orthorhombic ReRuOsB6(011) slab (Amm2) by r2SCAN => surface energy 3.1 J/m²
monoclinic Cu2Al2TeSe3 (C2) by HSE06 => net magnetic moment 0.0 μB per atom